DFT results

YNi₄ZnAl₂ (space group R-3m, #166) / r²SCAN / per-atom electron population of the occupied Al(3p) states: 2.6 / occupied Al 3p band center relative to the Fermi level: -3.38 eV
CsTl₂In₃F₁₂ (space group R-3m, #166) / r2SCAN shifted to the HSE06 gap / n(E ⊥ c) at 589 nm: 1.57 / n (E ∥ c, λ = 589 nm): 1.60
SrFeF₅ (space group C2/c, #15) / r2SCAN+U / avg. Bader charge (Sr): 1.75 e / avg. Bader charge (Fe): 2.16 e / avg. Bader charge (F): -0.78 e
Ti₅NbRh₄ (space group P4/mmm, #123) / r²SCAN / dNN(Ti–Rh): 2.65 Å / dNN(Ti–Nb): 2.77 Å